[DFT (PBEsol)] half-Heusler HfIrAs [F-43m]: incompressibility = 179 GPa
[PET-OMat-S (machine-learned potential)] HfNbCS [P-6m2]: incompressibility = 183 GPa